Calculated properties

In2GaN3 [Cm], +2.4% uniaxial strain along [001], other dimensions held; DFT-PBE; energy relative to the unstrained cell: 5.482 meV/atom; uniaxial stress, positive in tension: 4.966 GPa
VAlN [P4/nmm]; PET-MAD-S 1.6 (machine-learned potential); shear modulus (Hill average): 59.69 GPa; Young's modulus (Hill average): 160.3 GPa; elastic constant C11: 329.8 GPa; elastic constant C12: 164.0 GPa; elastic constant C13: 99.97 GPa; elastic constant C33: 207.9 GPa
Ir2Si3 [P-3m1]; LAK; density of states within about 0.2 eV of the Fermi level: 0.201 states/eV per atom
Cs2SnSiO4 [P-3m1]; DFT-PBEsol; density: 6.058 g/cm³; mean distance to the nearest neighbour: 2.393 Å; lattice constant a: 3.403 Å; lattice constant c: 13.03 Å; mean distance from the Sn site to its 6 nearest neighbours: 2.258 Å